Simulation summary

formula & symmetry & system & theory & remark & result \\
\hline
isolated slab with 6 metal-atom layers built from bulk P21/c Hf$_{0.5}$Zr$_{0.5}$O$_{2}$ in the (100) orientation & - & alternating Hf/Zr planes, under -1.5% in-plane biaxial strain, no adsorbates & PBEsol on r²SCAN+rVV10 geometries & not checked against measurements & surface energy (mean of both faces, relative to the equally strained crystal) 1.75 J/m²; energy relative to the bulk monoclinic (P21/c) phase without strain 501.5 meV per cation; energy of the equally strained crystal that it was cut from relative to the bulk monoclinic (P21/c) phase without strain 17.8 meV per cation; magnitude of the difference between its faces' vacuum levels 0.00 eV \\
tetragonal dimolybdenum nitride & I4$_{1}$/amd & diffusion of interstitial copper & HSE06 on r²SCAN geometries & not checked against measurements; the host's order may not be its lowest; the perfect host can distort, which makes this less sure; a lower, rearranged form of the interstitial may be missing; a hybrid on so coarse a k-mesh is unreliable in a metal & migration barrier (in all three dimensions) 2.21 eV \\
AlN(0001), with three F for every four top Al atoms & - & band of the Al-F stretch of F bonded to Al (3 modes per cell), cell area 1.0 nm² & rev-vdW-DF2 & the slab has an unscreened polarization field & harmonic wavenumber (intensity-weighted mean) 783 cm-1 \\
Ta at the Σ11 (113)[1$\bar{1}$0] symmetric tilt grain boundary of fcc Ir & - & area per solute atom of 0.86 nm² & RPBE & only its sign in r2SCAN was checked against measurements & Rice-Wang change in the work of separation per solute atom (negative if embrittling) (solute at its most stable site on either fracture surface) 0.04 eV \\
diamond cubic Si & Fd-3m & interstitial Al, charge +1, Td symmetry, atom: the defect's Al, with 10 Si as neighbours & RPBE at r²SCAN's lattice & - & single-atom (Einstein) wavenumber (stiffest axis, with all other atoms held, 64-site cell, one k-point) 286 cm-1 \\
amorphous mixed oxide of indium, gallium and zinc in the atomic proportions 1:1:4 & - & Ga atom (neighbours O at 1.87, 1.89, 1.91 and 1.94 Å; nearest metal Zn at 3.16 Å; 1.93 Å from the defect) at an O vacancy (charge +1; the missing O was bonded to 2 Ga and 2 Zn; nearest metals Ga at 1.8 Å, Ga at 1.9 Å, Zn at 2.5 Å, Zn at 2.7 Å and Zn at 3.3 Å) & LAK on r²SCAN geometries & a learned potential made the glass; it may ionize in a larger cell; this form is never the stable one in HSE06 & net s spin on the atom (in its PAW sphere) 0.007 electrons; net p spin on the atom (in its PAW sphere) 0.005 electrons; net d spin on the atom (in its PAW sphere) 0.004 electrons \\
amorphous In-Ga-Zn oxide (In:Ga:Zn = 2:1:2) & - & In atom (bonded to 5 O and 1 H; to 6 O without the defect; 2.16 Å from the defect) at an O vacancy holding one H (charge +1; as H on metal; the missing O was bonded to 2 In, 1 Ga and 1 Zn; nearest metals Zn at 1.9 Å, In at 2.2 Å, Ga at 2.4 Å, In at 2.6 Å and Zn at 3.1 Å) & LAK on r²SCAN geometries & such values missed their lab check, which had only other elements; a learned potential made the glass & quadrupole coupling C_Q of ¹¹⁵In 216 MHz \\
surface-bound PF$_{3}$ on the (111) facet of platinum & - & surface cell area 1.29 nm² & rev-vdW-DF2 & - & mean adsorption energy per adsorbate (negative if bound) (5.4 per nm²) -1.52 eV \\